First-principles data

r²SCAN gives a neutral Sc vacancy (12-fold site) in Sc3CoIn2 (P4/mmm) (24-atom cell, from the pure elements) (remark: doubtful) a defect formation energy of 1.63 eV.
PBEsol gives Sc6In2O (Fm-3m) a bulk modulus of 83 GPa.
PBEsol gives neutral v_{Te} in Li1 Lu1 Te2 (No. 164) (calculated in a cell of 36 atoms) (remark: doubtful: the moment doesn't fit the electron count, so bands are partly filled on this k-mesh) a net spin moment of the cell of 0.911 μB and a largest spin moment on one atom of 0.064 μB.
BEEF-vdW gives La2Zn4GaAl3 (P-4m2) a density of states within about 0.4 eV of the Fermi level of 0.327 states/eV per atom.
r²SCAN predicts that the C1 V1 Zr2 (11-20) surface (No. 194) (8.0 Å thick film) (remark: doubtful) has a density of states within about 0.2 eV of the Fermi level of 0.641 states/eV per atom and a spin polarisation near the Fermi level of 11.94 %.
r²SCAN predicts that neutral O_{i} in Nb1 O12 Sc6 (No. 148) (38-site supercell, all Δμ = 0 relative to the elemental phases) has a defect formation energy of 0.82 eV.
PBEsol gives the (110) surface of LaRu2AlO6 (Pmn21) (8.9 Å film) a work function of 3.97 eV.
HSE06 gives O3 Ru1 Ti1 (No. 11) a volume of 11.5 Å³ per atom.